First-principles data

With PBEsol, we obtain for Pb3Sn2Si3 (space group Cmm2) (under biaxial strain of +0.5% in the (001) plane) a volume per atom of 31 A^3/atom.

Calculations on Ga2In2As2PSb (space group P2) with SevenNet-l3i5 (machine-learned potential) yield a bulk modulus of 51 GPa.

With rVV10, we obtain for Al2AgCuC2O2Cl8 (space group P1) (uniaxial strain ε = +1.5% along [010]) (remark: without LO-TO splitting) a top zone-centre optical mode of 2109 cm⁻¹.

With optB88-vdW, we obtain for In4LiI5 (space group R-3m) a theoretical electronic band gap of 1.1 eV.

Calculations on BiSbGeO5 (space group Cm) with r2SCAN yield a formation energy per atom of -1.5 eV per atom.

With rVV10, we obtain for Bi2S2BrI (space group Pmm2) (remark: doubtful: it relaxed to a cell whose proportions differ from the given one's by over 8%) a formation energy per atom of -0.7 eV per atom.

Calculations on TaHf2N3 (space group Immm) with PET-MAD-S 1.6 (machine-learned potential) yield a wavenumber of the lowest-lying optical phonon at the Brillouin zone centre (negative if imaginary) of -90.88 cm⁻¹.

With HSE06, we obtain for Co2NiFeZr8 (space group P422) a volume per atom of 18 A^3/atom.

Calculations on YNbO4 (space group P2/c) with MACE-MPA-0+D3(BJ) (machine-learned potential) yield a G_Hill of 62.75 GPa, an E_VRH of 165.4 GPa, a Voigt-Reuss-Hill Poisson ratio ν_VRH of 0.318, a longitudinal wave velocity of the polycrystalline aggregate of 6.560 km s⁻¹, a speed of sound (shear waves, polycrystal) of 3.391 km s⁻¹ and a Debye temperature from elastic constants of 487.5 K.

Calculations on Zr2SnPtSe8 (space group P3m1) with rVV10 (remark: without LO-TO splitting) yield a top zone-centre optical mode of 242 cm⁻¹.

With OFR2, we obtain for Ru4La4Si3Ge (space group I4mm) (1.5 GPa) a DOS near EF (about ±0.4 eV) of 0.683 states/eV per atom.

With r2SCAN, we obtain for AgCaPO4 (space group I-4) a Debye temperature from elastic constants of 184.0 K.

With EAM (force field), we obtain for CoNiAg (space group I4mm) a bulk modulus of 133 GPa.

Calculations on WOF3 (space group Cmcm) with HSE06 yield a DOS near EF (about ±0.2 eV) of 0.468 states/eV per atom.

With HSE06, we obtain for Fr2Na3I3Cl2 (space group Cm) a volume per atom of 40 A^3/atom.

With PBEsol, we obtain for Al4GaPN4 (space group P1) (remark: doubtful) a mh* (harmonic average over directions) of 1.248 mₑ.